Computed values

PBEsol on r2SCAN+rVV10 geometries predicts that a free-standing (101) slab of tetragonal (P42/nmc) HfO2 with 5 cation layers (indexed on a 3.6 × 3.6 × 5.2 Å cell, with 1 NH3 taken up on each face per 45 Å² cell) (remark: not checked against measurements) has an energy of the crystal that it was cut from relative to the bulk monoclinic (P21/c) phase of 134.8 meV per cation.
r2SCAN+rVV10//rev-vdW-DF2 gives Al(C2H5)F2* → Al(C2H5)F* + F* on the Al-terminated Al3Ti(110) surface (remark: this method puts whole depositions too far uphill) a reaction energy (each species adsorbed separately) of 0.50 eV.
CCSD(T)//ωB97X-D3(BJ) gives the gas-phase dissociative electron attachment e⁻ + AsH2I → AsH2⁻ + I (remark: not checked against measurements) a thermochemical threshold energy at 0 K of 0.75 eV.
r2SCAN-D4//ωB97X-D3(BJ) predicts that the appearance of F⁺ from gaseous FCO under electron impact (co-products: CO + 2 e⁻) (remark: not checked against measurements) has a thermochemical threshold energy at 0 K of 19.47 eV.
CCSD(T)//ωB97X-D3(BJ) gives the gas-phase electron-impact dissociative ionization e + WO(OH)2 → W(OH)2⁺ + O + 2e (remark: not checked against measurements; a large triples correction) a thermochemical threshold energy at 0 K of 14.61 eV.
DFT-r2SCAN gives an O atom (neighbours Ga at 1.85 Å (which has 4 O), In at 2.13 Å (6 O), In at 2.25 Å (5 O); 2.73 Å from the defect) at an O vacancy (charge +1; the missing O was bonded to 3 In; nearest metals In at 1.8 Å, In at 2.3 Å, In at 2.4 Å, Ga at 2.9 Å and Ga at 3.5 Å) in a-InGaZnO4 cooled at a rate of 3 × 10¹² K/s (remark: a learned potential made the glass; it may ionize in a larger cell; this form is never the stable one in HSE06) a net s spin on the atom (in its PAW sphere) of 0.009 electrons and a net p spin on the atom (in its PAW sphere) of 0.049 electrons.
rev-vdW-DF2 with HSE06 band edges predicts that Na at the Zn position (NaZn) in zinc-blende ZnSe (with the pure elements as reservoirs) (remark: not checked against measurements) has a formation energy with Fermi level in mid gap of 0.49 eV and a most stable charge with Fermi level in mid gap of -1 e.
CCSD(T)//ωB97X-D3(BJ) predicts that the gas-phase DEA reaction SiFBr2 + e⁻ → SiFBr⁻ + Br (remark: not checked against measurements) has a thermochemical threshold energy at 0 K of 1.09 eV.
RPBE on r2SCAN+rVV10 geometries predicts that one Zn atom on free-standing monolayer 1H-MoS2 with Re in place of one Mo (remark: not checked against measurements) has a barrier to pass through the sheet from where it lands of 4.90 eV.
optB88-vdW//r2SCAN+rVV10 gives bis(cyclopentadienyl)dimethylhafnium adsorbed on bare Ru(0001) (1.01 nm² cell) (remark: not checked against measurements) a molecular adsorption energy (negative if bound) of -1.49 eV.
ωB97X-D3(BJ) gives gaseous P(OMe)⁻ (doublet, anion of: methoxophosphorus) a P-O distance of 1.713 Å.
a collision-limit estimate on ωB97M-V//PBE0-D3(BJ) predicts that the gas-phase reaction HfCl(OiPr)3 → Hf(OiPr)3 + Cl (remark: not checked against measurements) has a log10 of an upper bound on the high-pressure rate constant in s⁻¹ (200 °C) of -40.5, a log10 of an upper bound on the high-pressure rate constant in s⁻¹ (300 °C) of -30.3 and a log10 of an upper bound on the high-pressure rate constant in s⁻¹ (400 °C) of -23.2.
DFT-r2SCAN predicts that vacancy-mediated W diffusion in metallic rhodium (space group #225) (on Rh's site, paired with a vacancy of Rh) has a Bader charge of W (in the lowest state) of 1.17 e, a magnetic moment of W (in the lowest state) of 0.0 μB, a relaxation volume (in the lowest state) of -3.0 Å³ and a shortest W-Rh distance (in the lowest state) of 2.66 Å.
ωB97M-V//ωB97X-D3(BJ) gives the gas-phase dissociation Ta(O)H(OiPr)2 → Ta(O)H(OiPr) + OiPr (remark: not checked against measurements) a bond dissociation energy at 0 K of 5.43 eV.
DFT (LDA) gives 1L-SnS (SnS-type) (at +4% strain along the armchair axis with the other axis held, in a form with the polar displacement turned along the zigzag axis, on the polar form's lattice) (remark: not checked against measurements) an energy relative to the polar form of 22.52 meV per 4-atom cell.
ωB97X-D3(BJ) gives gaseous Te(NMe2)2⁺ (doublet, cation of: bis(dimethylamido)tellurium) a Hirshfeld charge on the Te atom of 0.57 e, a least positive Hirshfeld charge on one dimethylamido ligand of 0.11 e, a most positive Hirshfeld charge on one dimethylamido ligand of 0.31 e, a Hirshfeld spin population on the Te atom of 0.42, a lowest Hirshfeld spin population on one dimethylamido ligand of 0.03 and a highest Hirshfeld spin population on one dimethylamido ligand of 0.55.
DD-r2SCAN gives an interstitial O atom (O(i)) in zinc-blende gallium(III) arsenide (in its lowest form at each charge) an isotropic principal value of the elastic dipole (positive if it expands the crystal) (charge -2, Fermi level at the valence band top) of 3.6 eV.
scalar-relativistic r2SCAN predicts that the calcium–niobium neutral-atom pair in isolation (lowest electronic state found, positive if the Nb end is positive) has a dipole moment (2 Å apart) of -2.87 D, a dipole moment (2.2 Å apart) of -1.00 D and a dipole moment (2.4 Å apart) of -0.09 D.
optB86b-vdW on r2SCAN geometries gives Al migration by the vacancy mechanism in MoP (space group P-6m2) (on Mo's site, paired with a vacancy of Mo) (remark: not checked against measurements; a structure wasn't relaxed in its final electronic state) a solute-vacancy binding energy (positive if they attract) of 0.23 eV.
r2SCAN on r2SCAN+rVV10 geometries predicts that the reaction Si-C + HF → Si-F + H-C of one molecule with one Si-C bond in a-SiC:H (42 at.% H, Si40C44H60) (at one 1.9 Å bond picked for a low transition state, with the attacked Si bonded to 4 C, and the leaving C to 4 Si at angles of 86°, 121° and 122° to the bond) (remark: the same calculation in r2SCAN+rVV10 missed its lab check on reaction energies; the glass is a bond-switching model) has a reaction energy (from the free gas and the empty glass, negative if favourable) of 0.29 eV.
RPBE-D3//r2SCAN+rVV10 predicts that OH adsorbed on silicon (100)-(2×1) terminated with one F per dimer atom (coverage 0.85 per nm², reacted: its O on 2 Si, inserted into a surface bond, and in the surface 1 Si-Si bond opened) (remark: not checked against measurements; electrons probably enter the slab's conduction band, so it's sensitive to the cell and method; other products may be lower) has a reactive adsorption energy from the gas (negative if exothermic) of -2.99 eV.
r2SCAN+rVV10 predicts that a 2-atom Ag cluster on the bare, p(2×2)-reconstructed Ge(100) surface with buckled dimers (lowest form found, unreacted with the surface) (remark: this method missed its lab check; may include a change of the surface itself) has a binding energy per atom against isolated adatoms (positive if bound) of 0.23 eV and an energy to detach one atom as an isolated adatom of 0.47 eV.
r2SCAN+rVV10//rev-vdW-DF2 gives the conversion of adsorbed MoI2 and adsorbed hydrogen into adsorbed MoI and adsorbed HI on Mo(111) (remark: this method puts whole depositions too far uphill) a reaction energy (each species adsorbed separately) of 2.65 eV.
DFT-r2SCAN gives Co substituting for Zn at an intrinsic stacking fault (ISF) on (111) in zinc telluride (space group #216) (charge 0) (remark: not checked against measurements) a segregation energy (on the site nearest the fault plane, negative if bound) of 0.023 eV, a segregation energy (on the lowest site near the fault, negative if bound) of 0.006 eV and a change in the fault energy per 1% of sites (estimated for a dilute random solution) of 0.4 mJ/m².